DFT results

crystal & system & theory & remark & overall activation barrier including product desorption (maximum energy increase from any state to a subsequent one) [eV] \\
\hline
fluorinated monoclinic HfO2(-111), with 18.3 F per nm² & ligand transfer F* + Ga(CH3)3 → CH3* + GaF(CH3)2, which hands CH3 to a top Hf atom (originally bonded to 5 F and 3 O), 1.31 nm² cell & r2SCAN+rVV10 & this method missed its lab check on barriers; a lower path may exist; a more strongly bound state lies off this path; the starting site has a lower form; the surface is metastable, as it has a lower form & 1.58 \\